Simulation summary

Compound; Space group; Case; Functional; Remark; Quadrupole coupling eQVzz/h of ⁴⁷Ti [MHz]; Net spin on the atom (in its Voronoi cell) [electrons]
anatase TiO2; I41/amd; Y on Ti's site next to interstitial H, charge +1, spin 1/2, about Cs symmetry, nucleus: Ti with 6 O at 1.83 to 2.13 Å, 2.13 Å from the atom with the most spin; r2SCAN on HSE06 geometries; a lower, rearranged state exists; 29.0; -0.020